Simulation summary

We ran PET-OMAD-S (machine-learned potential) on SiS2 (P6_3/mmc) (remark: doubtful: it includes the strain energy of another functional's geometry) and found that its total energy with respect to the Ibam structure is 457.9 meV atom⁻¹.

When SiSe2 (I-42d) is calculated with PBEsol+D3(BJ) (remark: doubtful: it includes the strain energy of another functional's geometry), the total energy with respect to the Ibam structure is -36.56 meV atom⁻¹.